| compound | space group | case | method | remark | result | measured |
|---|---|---|---|---|---|---|
| silver palladium oxide AgPd₇O₁₂ | P2/m, #10 | - | r2SCAN meta-GGA | - | largest atomic magnetic moment 0.37 μB; spontaneous magnetization 0.01 T; magnitude of the spin polarization at the Fermi level 40 % | - |
| Sc2ZrB5 | Cmcm | (010) surface | r2SCAN meta-GGA | - | γ_surf 1.4 J m⁻² | - |
| Y₂Ta₂O₅N₂ | I4₁/amd, #141 | - | r2SCAN meta-GGA | - | theoretical Eg^dir 2.12 eV | Y2Ta2O5N2 (Fd-3m): band gap 2.2 eV (approximate value) |
| Ba3Sr3ScInIr2O12 | R32 | - | r2SCAN meta-GGA | - | volume 15 Å³ per atom | - |
| zirconium cobalt silicide ZrCo₂Si₂ | I4/mmm, #139 | - | r2SCAN meta-GGA | - | charge-current spin polarization Pj (majority spin positive) 0.00 %; minimum directional plasma frequency 3.76 eV; max. eigenvalue of the ωp tensor 5.58 eV; product of bulk resistivity and electron mean free path 12.9 10⁻¹⁶ Ω m²; resistivity times electron mean free path along the axis where the product is smallest 8.7 10⁻¹⁶ Ω m²; product of bulk resistivity and mean free path along the least favourable axis 17.0 10⁻¹⁶ Ω m² | - |
| nickel iron telluride Ni₂Fe₃Te₄ | C2/m, #12 | - | r2SCAN meta-GGA | the magnetic order is undecided | largest atomic magnetic moment 3.04 μB; spontaneous magnetization 0.00 T; magnitude of the spin polarization at the Fermi level 0.00 %; E(lowest non-FM order) − E(FM) -3 meV per magnetic atom | - |
| ZrGa2Ge | Cmcm | - | r2SCAN meta-GGA | - | bulk elastic modulus 107 GPa | - |
| tantalum molybdenum nickel germanide Ta₄Mo₂Ni₁₆Ge₇ | I4/mmm, #139 | (101)-oriented surface, non-spin-polarized | r2SCAN meta-GGA | - | γ_surf 1.9 J m⁻² | - |
| lithium lead oxide Li₂PbO₂ | I4/mmm, #139 | (001)-oriented surface | r2SCAN meta-GGA | - | γ_surf 0.0 J m⁻² | - |
| strontium carbide (SrC₂) | C2/m, #12 | - | derived from a search for surface states (r2SCAN) | - | surface band gap as a percentage of the bulk gap at the semi-local level 91 % | - |
| cesium palladium carbide Cs₉Pd₅C₅ | R3̄, #148 | - | r2SCAN meta-GGA | - | bulk elastic modulus 25 GPa | - |
| (131)-oriented La₅NSe₄ surface | C2/m, #12 | - | r2SCAN meta-GGA | - | WF 2.2 eV | - |
| Mg₁₅BeSnSi₁₅As₂₄P₈ | P1, #1 | - | r2SCANh | - | ΔHf -0.4 eV/atom | - |
| Ge₂SiO₆ | P4₂/mnm, #136 | - | r2SCAN meta-GGA | - | electronic contribution to the dielectric constant from r2SCAN 3.74 | - |
| BaRuIrB2 | C2/c | - | r2SCAN meta-GGA | - | magnetic moment 0.0 μB per atom | - |
| Cu₂Al₂TeSe₃ | C2, #5 | - | HSE06 hybrid DFT | - | ΔHf -0.7 eV/atom | - |
| AcRuSi | P4/nmm | - | r2SCAN meta-GGA | the magnetic order is undecided | largest atomic magnetic moment 0.02 μB; spontaneous magnetization 0.02 T; magnitude of the spin polarization at the Fermi level 4 % | - |
| Cs₂Ni₃C₁₄Te₄ | P6/m, #175 | - | a learned potential, on slabs that it relaxed and DFT didn't | - | average surface energy of the equilibrium crystal shape from slabs relaxed with a machine-learned potential rather than DFT 0.37 J m⁻²; surface area share of the dominant form in the equilibrium morphology (slabs relaxed by ML potential, not DFT) 86 %; flatness of the Wulff polyhedron based on surface slabs relaxed only with a machine-learned force field 12.62; elongation of the Wulff polyhedron based on surface slabs relaxed by a machine-learned force field instead of DFT 1; sphericity Ψ of the Wulff construction from slabs optimized with a machine-learned interatomic potential and not with DFT 0.39 | - |
| thallium chloride (TlCl) | Pnma, #62 | - | r2SCAN+rVV10 | - | magnetic moment 0.0 μB per atom | - |
| Ti₃SbN | Pm3̄m, #221 | - | r2SCAN meta-GGA | - | volume 15 Å³ per atom | - |
| NaGaSe2 | I4/mcm | (110) surface, another cut | r2SCAN meta-GGA | may be polar | γ_surf 0.9 J m⁻² | - |
| (0001)-oriented hexagonal tungsten disilicide surface | - | - | RPBE | on (0001), nearest to Si and W, at a higher saddle than the lowest, with the bond at 1.21 Å | N₂ dissociation TS energy (RPBE) 0.79 eV | - |
| Te₁₅SeO₄₈ | R3̄, #148 | - | r2SCANh | - | ΔHf -0.9 eV/atom | - |
| As2O3 | Cc | - | HSE06 hybrid DFT | - | theoretical Eg^dir 5.45 eV; theoretical SOC-corrected band gap 5.23 eV | As2O3 (monoclinic, P21/c): band gap 4.0 eV; As2O3 (phase not stated): band gap 4.0 eV |